Relaxed structures from a DFT study of interstitial Li in MgZnSe2 (P-4m2)

They can include metastable forms and reference structures, such as a clean host or a free molecule. Learned potentials proposed many of the starting structures, and made any amorphous part.

A periodic cell (LiMg12Se24Zn12, charge +1), relaxed in r2SCAN+rVV10:
49
Lattice="-4.0806 -8.1612 -5.8158 4.0806 -8.1612 5.8158 -8.1612 4.0806 5.8158" pbc="T T T"
Li -4.077 -8.139 -2.932
Zn -6.181 -6.047 -2.927
Se -2.046 -12.243 -1.549
Se -6.109 -8.148 -1.527
Se -2.053 -8.132 -1.527
Se -6.12 -4.056 -1.525
Se -2.053 -4.033 -1.541
Mg -8.163 -4.068 -0.007
Mg -4.083 -4.069 -0.005
Mg -4.081 -8.148 0.11
Se 0 -14.271 1.49
Se -4.075 -10.22 1.529
Se -0.015 -10.201 1.498
Se -8.128 -6.107 1.512
Se -4.079 -6.081 1.54
Se -0.014 -6.081 1.495
Se -8.144 -2.033 1.516
Se -4.093 -2.022 1.504
Se 0.005 -2.01 1.487
Zn -6.12 -10.191 2.891
Zn -2.036 -10.183 2.901
Zn -10.137 -6.152 2.882
Zn -6.107 -6.11 2.929
Zn -2.032 -6.112 2.901
Zn -2.091 -2.084 2.887
Zn -10.153 -1.951 2.889
Zn -6.115 -2.031 2.908
Se 2.006 -8.139 4.229
Se -6.092 -12.236 4.256
Se -6.108 -8.162 4.281
Se -2.041 -8.149 4.274
Se -6.134 -4.065 4.29
Se -2.038 -4.076 4.284
Se -6.101 0.023 4.27
Mg -4.07 -8.157 5.805
Mg -0.002 -8.154 5.786
Mg -8.157 -8.121 5.76
Mg -8.144 -4.06 5.833
Mg -4.084 -4.075 5.798
Mg 0.002 -4.068 5.796
Mg -8.154 0.002 5.755
Mg -4.101 0.007 5.828
Se -4.076 -6.115 7.314
Se -0.006 -6.116 7.306
Se -4.069 -2.037 7.318
Zn -6.121 -6.096 8.663
Zn -2.044 -6.109 8.69
Zn -6.122 -2.019 8.665
Mg -4.091 -4.059 11.482

A periodic cell (LiMg24Se48Zn24, charge +1), relaxed in r2SCAN+rVV10:
97
Lattice="0 8.1612 11.6317 8.1612 -12.2419 0 8.1612 12.2419 0" pbc="T T T"
Mg 8.16 -4.083 0
Mg 8.158 0.001 0.002
Mg 8.158 4.089 0.005
Se 8.159 -10.208 1.509
Se 8.16 -6.129 1.528
Se 4.099 -2.034 1.519
Se 8.162 -2.041 1.525
Se 12.224 -2.036 1.52
Se 4.094 2.046 1.516
Se 8.158 2.045 1.522
Se 12.223 2.046 1.517
Se 4.078 6.124 1.527
Se 8.161 6.137 1.527
Se 12.243 6.124 1.525
Se 8.161 10.228 1.509
Zn 6.117 -6.103 2.901
Zn 10.203 -6.101 2.902
Zn 6.137 -2.039 2.915
Zn 10.188 -2.039 2.916
Zn 6.131 2.049 2.911
Zn 10.184 2.05 2.911
Zn 2.104 2.119 2.906
Zn 14.213 2.117 2.905
Zn 6.115 6.112 2.898
Zn 10.207 6.113 2.898
Zn 6.055 10.139 2.906
Zn 10.268 10.14 2.904
Li 8.162 12.252 2.903
Se 6.119 -4.077 4.29
Se 10.201 -4.076 4.291
Se 2.022 0.008 4.301
Se 6.112 0.006 4.285
Se 10.207 0.007 4.285
Se 14.297 0.008 4.301
Se 2.037 4.104 4.3
Se 6.12 4.084 4.287
Se 10.196 4.085 4.287
Se 14.279 4.103 4.3
Se 6.122 8.149 4.295
Se 10.198 8.15 4.293
Mg 8.157 -8.144 5.825
Mg 8.159 -4.073 5.814
Mg 4.107 0.009 5.839
Mg 8.159 0.007 5.808
Mg 12.212 0.009 5.839
Mg 4.09 4.086 5.818
Mg 8.158 4.078 5.817
Mg 12.226 4.086 5.817
Mg 4.073 8.161 5.817
Mg 8.16 8.15 5.824
Mg 12.246 8.161 5.816
Mg 8.159 12.251 5.951
Se 8.16 -6.11 7.343
Se 8.159 -2.031 7.333
Se 4.074 2.048 7.342
Se 8.16 2.037 7.34
Se 12.247 2.049 7.342
Se 4.088 6.123 7.336
Se 8.16 6.116 7.343
Se 12.233 6.123 7.336
Se 4.092 10.206 7.334
Se 12.228 10.205 7.333
Se 8.16 10.174 7.368
Se 8.161 14.323 7.377
Zn 6.115 -2.022 8.7
Zn 10.204 -2.022 8.699
Zn 6.121 2.044 8.719
Zn 10.2 2.044 8.719
Zn 2.05 6.118 8.704
Zn 6.122 6.118 8.725
Zn 10.199 6.117 8.724
Zn 14.271 6.117 8.704
Zn 6.112 10.202 8.742
Zn 10.208 10.201 8.742
Zn 6.108 14.297 8.744
Zn 10.213 14.296 8.745
Se 6.112 -0.001 10.101
Se 10.206 -0.001 10.101
Se 2.046 4.099 10.115
Se 6.124 4.078 10.105
Se 10.197 4.077 10.105
Se 14.273 4.099 10.115
Se 2.071 8.17 10.072
Se 6.121 8.158 10.107
Se 10.197 8.157 10.107
Se 14.245 8.17 10.072
Se 6.123 12.25 10.108
Se 10.195 12.249 10.108
Mg 8.157 -4.07 11.49
Mg 8.158 0.036 11.595
Mg 4.091 4.078 11.629
Mg 12.228 4.076 11.629
Mg 4.085 8.166 11.625
Mg 12.23 8.165 11.625
Mg 4.082 12.256 11.625
Mg 12.234 12.255 11.625
Mg 8.159 16.301 11.606

A periodic cell (LiMg12Se24Zn12, charge +1), relaxed in r2SCAN+rVV10:
49
Lattice="-4.0806 -8.1612 -5.8158 4.0806 -8.1612 5.8158 -8.1612 4.0806 5.8158" pbc="T T T"
Zn -6.123 -6.122 -2.905
Se -2.047 -12.226 -1.527
Se -6.103 -8.165 -1.54
Se -2.027 -8.155 -1.53
Se -6.138 -4.073 -1.548
Se -2.01 -4.061 -1.481
Mg -4.087 -12.221 -0.002
Mg -8.126 -8.178 0
Mg -4.07 -8.173 -0.008
Mg -4.145 -4.165 -0.016
Mg -8.152 -4.072 -0.002
Li -2.031 -2.032 -0.005
Se -4.074 -10.194 1.518
Se 0.008 -10.189 1.529
Se 0.019 -6.162 1.542
Se -8.149 -6.123 1.501
Se -4.081 -6.149 1.525
Se -8.148 -2.022 1.513
Se -4.053 -2.041 1.467
Se 0.017 -2.044 1.47
Se 0.015 -14.226 1.557
Zn -6.104 -10.18 2.9
Zn -2.041 -10.191 2.895
Zn -10.139 -6.109 2.919
Zn -6.122 -6.129 2.897
Zn -2.042 -6.116 2.891
Zn -10.172 -2.062 2.886
Zn -6.132 -2.046 2.907
Zn -2.015 -2.044 2.935
Se -6.093 -12.223 4.276
Se -6.135 -8.153 4.287
Se -2.073 -8.152 4.27
Se 2.056 -8.155 4.34
Se -6.098 -4.079 4.265
Se -2.033 -4.082 4.274
Se -6.056 -0.003 4.252
Mg -8.063 -12.14 5.833
Mg -8.162 -8.132 5.811
Mg -4.1 -8.144 5.802
Mg -0.081 -8.073 5.807
Mg -8.13 -4.092 5.797
Mg -4.07 -4.075 5.804
Mg -8.041 -0.094 5.806
Se -4.064 -6.112 7.333
Se 0.004 -6.086 7.348
Se -4.068 -2.05 7.344
Zn -6.104 -6.104 8.67
Zn -2.035 -6.1 8.719
Zn -6.098 -1.994 8.703

A periodic cell (LiMg12Se24Zn12, charge +1), relaxed in HSE06:
49
Lattice="-4.0806 -8.1612 -5.8158 4.0806 -8.1612 5.8158 -8.1612 4.0806 5.8158" pbc="T T T"
Li -4.077 -8.141 -2.93
Zn -6.188 -6.041 -2.926
Se -2.044 -12.247 -1.543
Se -6.097 -8.146 -1.534
Se -2.061 -8.143 -1.533
Se -6.116 -4.057 -1.522
Se -2.047 -4.033 -1.536
Mg -4.079 -12.228 -0.018
Mg -8.161 -4.064 -0.01
Mg -4.08 -4.069 -0.006
Mg -4.081 -8.146 0.108
Se -0.001 -14.284 1.496
Se -4.073 -10.215 1.524
Se -0.017 -10.199 1.491
Se -8.131 -6.108 1.502
Se -4.079 -6.081 1.537
Se -0.013 -6.082 1.491
Se -8.144 -2.024 1.504
Se -4.094 -2.022 1.5
Se 0.002 -1.999 1.493
Zn -6.12 -10.19 2.89
Zn -2.035 -10.184 2.903
Zn -10.133 -6.164 2.885
Zn -6.111 -6.109 2.927
Zn -2.032 -6.112 2.903
Zn -2.1 -2.091 2.89
Zn -10.141 -1.953 2.891
Zn -6.118 -2.03 2.908
Se 2.01 -8.142 4.235
Se -6.093 -12.237 4.257
Se -6.114 -8.162 4.282
Se -2.038 -8.149 4.274
Se -6.135 -4.063 4.291
Se -2.04 -4.078 4.29
Se -6.102 0.021 4.276
Mg -0.002 -8.153 5.785
Mg -8.157 -8.129 5.769
Mg -4.07 -8.148 5.797
Mg -8.147 -4.06 5.828
Mg -4.088 -4.074 5.802
Mg -8.152 0.008 5.764
Mg -4.092 0.008 5.82
Se -4.079 -6.113 7.315
Se -0.009 -6.115 7.301
Se -4.07 -2.031 7.314
Zn -6.125 -6.097 8.668
Zn -2.044 -6.112 8.691
Zn -6.122 -2.023 8.669
Mg -4.088 -4.061 11.482

A periodic cell (LiMg12Se24Zn12, net moment 1 μB), relaxed in HSE06:
49
Lattice="-4.0806 -8.1612 -5.8158 4.0806 -8.1612 5.8158 -8.1612 4.0806 5.8158" pbc="T T T"
Li -4.074 -8.143 -2.93
Zn -6.188 -6.046 -2.929
Se -2.045 -12.253 -1.535
Se -6.091 -8.148 -1.527
Se -2.064 -8.141 -1.517
Se -6.115 -4.054 -1.523
Se -2.047 -4.033 -1.527
Mg -8.164 -8.149 0.002
Mg 0.008 -8.143 0.013
Mg -8.156 -4.062 -0.012
Mg -4.081 -4.066 -0.008
Mg -4.08 -8.141 0.113
Se -0.005 -14.293 1.483
Se -4.075 -10.215 1.523
Se -0.016 -10.204 1.483
Se -8.123 -6.104 1.496
Se -4.075 -6.075 1.538
Se -0.007 -6.081 1.482
Se -8.142 -2.023 1.499
Se -4.101 -2.023 1.496
Se 0.007 -1.996 1.482
Zn -6.121 -10.188 2.889
Zn -2.033 -10.184 2.903
Zn -10.131 -6.162 2.89
Zn -6.109 -6.104 2.923
Zn -2.023 -6.107 2.902
Zn -2.096 -2.09 2.884
Zn -10.144 -1.957 2.893
Zn -6.12 -2.028 2.905
Se 2.004 -8.145 4.237
Se -6.091 -12.236 4.259
Se -6.114 -8.158 4.287
Se -2.036 -8.146 4.274
Se -6.136 -4.061 4.3
Se -2.039 -4.078 4.295
Se -6.101 0.022 4.284
Mg -0.004 -8.155 5.788
Mg -8.161 -8.139 5.77
Mg -4.067 -8.148 5.794
Mg -4.085 -4.074 5.801
Mg 0 -4.068 5.799
Mg -8.154 0.014 5.765
Se -4.086 -6.114 7.31
Se -0.02 -6.117 7.298
Se -4.07 -2.028 7.309
Zn -6.131 -6.104 8.675
Zn -2.05 -6.114 8.689
Zn -6.122 -2.025 8.674
Mg -4.092 -4.064 11.477

A periodic cell (LiMg12Se24Zn12, charge +1), relaxed in DD-RSH-CAM:
49
Lattice="-4.0806 -8.1612 -5.8158 4.0806 -8.1612 5.8158 -8.1612 4.0806 5.8158" pbc="T T T"
Li -4.077 -8.141 -2.93
Zn -6.193 -6.037 -2.926
Se -2.041 -12.25 -1.525
Se -6.09 -8.146 -1.528
Se -2.068 -8.143 -1.527
Se -6.116 -4.055 -1.505
Se -2.044 -4.029 -1.517
Mg -4.079 -12.228 -0.018
Mg -8.161 -4.064 -0.01
Mg -4.08 -4.068 -0.006
Mg -4.08 -8.145 0.106
Se -0.001 -14.291 1.489
Se -4.073 -10.214 1.509
Se -0.018 -10.198 1.474
Se -8.127 -6.11 1.484
Se -4.079 -6.082 1.522
Se -0.014 -6.083 1.473
Se -8.142 -2.023 1.488
Se -4.096 -2.022 1.483
Se 0.003 -1.993 1.487
Zn -6.121 -10.19 2.89
Zn -2.035 -10.184 2.903
Zn -10.128 -6.169 2.885
Zn -6.111 -6.109 2.928
Zn -2.031 -6.112 2.903
Zn -2.104 -2.095 2.89
Zn -6.118 -2.029 2.909
Zn -10.137 -1.948 2.892
Se 2.011 -8.142 4.25
Se -6.093 -12.237 4.272
Se -6.116 -8.163 4.299
Se -2.038 -8.149 4.288
Se -6.136 -4.063 4.307
Se -2.041 -4.079 4.307
Se -6.103 0.022 4.294
Mg -0.003 -8.153 5.784
Mg -8.157 -8.135 5.774
Mg -4.07 -8.147 5.796
Mg -8.153 -4.06 5.822
Mg -4.088 -4.074 5.803
Mg -8.151 0.014 5.77
Mg -4.086 0.007 5.814
Se -4.08 -6.113 7.3
Se -0.011 -6.115 7.284
Se -4.07 -2.029 7.298
Zn -6.126 -6.097 8.667
Zn -2.044 -6.113 8.691
Zn -6.123 -2.024 8.668
Mg -4.088 -4.061 11.483

A periodic cell (LiMg12Se24Zn12, net moment 1 μB), relaxed in DD-RSH-CAM:
49
Lattice="-4.0806 -8.1612 -5.8158 4.0806 -8.1612 5.8158 -8.1612 4.0806 5.8158" pbc="T T T"
Li -4.074 -8.143 -2.93
Zn -6.192 -6.041 -2.928
Se -2.042 -12.254 -1.517
Se -6.084 -8.148 -1.519
Se -2.07 -8.141 -1.511
Se -6.115 -4.053 -1.504
Se -2.044 -4.032 -1.508
Mg -4.079 -12.229 -0.017
Mg -8.159 -8.15 -0.004
Mg 0.003 -8.143 0.008
Mg -8.158 -4.062 -0.011
Mg -4.08 -4.067 -0.008
Mg -4.079 -8.141 0.11
Se -0.005 -14.299 1.475
Se -4.074 -10.214 1.507
Se -0.017 -10.203 1.465
Se -8.121 -6.108 1.478
Se -4.074 -6.076 1.521
Se -0.008 -6.082 1.464
Se -8.141 -2.022 1.481
Se -4.102 -2.023 1.478
Se 0.006 -1.99 1.475
Zn -6.122 -10.187 2.89
Zn -2.032 -10.184 2.903
Zn -10.127 -6.166 2.89
Zn -6.109 -6.104 2.924
Zn -2.023 -6.107 2.902
Zn -2.1 -2.094 2.884
Zn -10.14 -1.952 2.892
Zn -6.12 -2.027 2.906
Se -6.092 -12.236 4.275
Se -6.116 -8.158 4.304
Se -2.037 -8.146 4.29
Se 2.006 -8.145 4.252
Se -6.137 -4.061 4.316
Se -2.04 -4.08 4.313
Se -6.102 0.022 4.302
Mg -0.003 -8.155 5.787
Mg -8.16 -8.145 5.776
Mg -4.068 -8.147 5.793
Mg -4.087 -4.073 5.802
Mg -8.153 0.02 5.772
Se -4.087 -6.113 7.294
Se -0.021 -6.116 7.28
Se -4.07 -2.027 7.292
Zn -6.132 -6.105 8.675
Zn -2.05 -6.115 8.69
Zn -6.123 -2.024 8.673
Mg -4.091 -4.064 11.48
